According to r2SCAN, zirconium-site tantalum (TaZr) (next to 4 Hf, 4 Zn and 4 Zr) in Zn3Zr4Hf (P4/mmm, tetragonal) (1/16 substitution) (remark: doubtful: the cell may not be fully relaxed) has a cell length a of 3.202 angstrom, a c-axis length of 15.12 angstrom and an average distance from the dopant site to its 12 nearest neighbors of 3.022 angstrom.

At the HSE06 level, PbThI6 (P-31c, trigonal) shows a cell length a of 7.798 angstrom and a c-axis length of 14.26 angstrom.

At the r2SCAN level, Hf4VC5 (R-3m) shows a cell length a of 3.223 angstrom and a c-axis length of 39.20 angstrom.

At the r2SCAN level, sodium-site strontium (SrNa) in Cu3Na2KP2 (R-3m, rhombohedral) (1/8 substitution) shows a cell length a of 5.300 angstrom, a c-axis length of 19.42 angstrom, an average distance from the dopant site to its 14 nearest neighbors of 3.265 angstrom and a per-atom volume change ΔV/V_0 of 1.175 %.

At the PBEsol level, NbMnPd14 (P4/mmm) shows a cell length a of 5.493 angstrom and a c-axis length of 7.743 angstrom.

According to r2SCAN, bismuth-site indium (InBi) in BiPt2Te3 (P-3m1, trigonal) (1/6 substitution) has a cell length a of 8.126 angstrom, a c-axis length of 5.454 angstrom, an average distance from the dopant site to its 3 nearest neighbors of 2.825 angstrom and a per-atom volume change ΔV/V_0 of -0.203 %.

According to r2SCAN, PdPtCo2Si2 (P4mm, tetragonal) has a cell length a of 3.559 angstrom and a c-axis length of 5.949 angstrom.

At the r2SCAN level, MoNb2HfB4 (C2/m, monoclinic) shows a cell length a of 5.647 angstrom, a b of 3.262 angstrom, a c-axis length of 10.83 angstrom, a density ρ of 8.512 g/cm3, an average nearest-neighbour interatomic distance of 2.289 angstrom and an avg. distance from Hf to its 6 NNs of 2.376 angstrom.